Simulation summary

Stillinger-Weber (force field) run on Hg5Se4Te (Imm2) finished: average volume per atom = 29.2 Å^3/atom
DFT-LDA run on CdSnS2 (P4mm), at 2 GPa (remark: doubtful) finished: DOS within ~0.2 eV of EF = 0.254 states/eV per atom
DFT-LDA run on VReSe4 (P-6m2), at 4.5 GPa finished: DOS within ~0.2 eV of EF = 0.831 states/eV per atom, maximum site-projected spin moment = 0.000 μ_B
rev-vdW-DF2 run on Zn2Si2S3Te3 (C2/m) (remark: doubtful) finished: DOS within ~0.2 eV of EF = 0.274 states/eV per atom